Computed values

r2SCAN+rVV10 run on PbTaSe2 [P-6m2, #187] finished: theoretical Eg = 0.00 eV [measured: band gap 0 eV (a metal, no gap)]
r2SCAN0 run on Na5Zr2F13 [C2/m] finished: theoretical Eg = 9.96 eV